r2SCAN predicts that a (012)-oriented ordered Ta0.5Nb0.5B surface (No. 31) has a surface formation energy of 3.4 J/m^2. r2SCAN predicts that a (113)-oriented Be3 Ga7 Ir8 Pt2 surface (No. 99) has a surface formation energy of 1.7 J/m^2. r2SCAN predicts that a (100)-oriented Li8 O6 Ta1 surface (No. 2) has a surface formation energy of 0.0 J/m^2. r2SCAN predicts that a (001)-oriented CuAl2-type Mo2B surface has a surface formation energy of 3.0 J/m^2. r2SCAN predicts that a (11-26)-oriented N3 Sc1 W1 surface (No. 161) has a surface formation energy of 1.7 J/m^2. r2SCAN gives a (110)-oriented Ir3 Ni1 Rh2 Ta2 surface (No. 115) (spin polarisation off) a surface formation energy of 3.1 J/m^2. r²SCAN+rVV10 predicts that a (11-22)-oriented Bi3 Lu3 Zr2 surface (No. 193) has a surface formation energy of 1.3 J/m^2. r2SCAN predicts that a (0001)-oriented Pa1 Pt3 surface (No. 194) has a surface formation energy of 1.4 J/m^2. r2SCAN gives a (331)-oriented pyrochlore Dy2Ti2O7 surface a surface formation energy of 1.2 J/m^2. r2SCAN predicts that a (201)-oriented Al2 Be1 O4 surface (No. 62) has a surface formation energy of 2.0 J/m^2. r2SCAN gives a (110)-oriented ordered Ta0.5Nb0.5 surface (No. 65) a surface formation energy of 2.7 J/m^2. PBEsol gives the (101) surface of Ta2Ir2AlSb (I-42d) (remark: may be polar) a surface formation energy of 2.4 J/m^2.